Computed values

Task: estimate the r2SCAN with a full core hole result for an O atom (neighbours Ga at 1.85 Å (which has 4 O), Zn at 1.98 Å (4 O), Zn at 2.00 Å (4 O), Zn at 2.29 Å (4 O); 2.15 Å from the defect) at an O vacancy (charge +2; the missing O was bonded to 1 Ga and 2 Zn; nearest metals Zn at 1.9 Å, Zn at 2.0 Å, Ga at 2.2 Å, Zn at 3.3 Å and Ga at 3.5 Å) in low-density a-InGaZnO4 (ρ = 5.24 g/cm³) (smeared by 1 eV, energy axis anchored to the peak position measured for ZnO) (remark: such values missed their lab check; a learned potential made the glass).
Answer: O K-edge absorption threshold (taken at a cross-section of 0.25 Mb) 532.32 eV, center of gravity of the O K-edge absorption from 528 to 548 eV 538.53 eV, position of the 1st of 2 absorption peaks at the O K edge 533.8 eV and O K-edge absorption peak energy (2nd of 2 peaks) 542.1 eV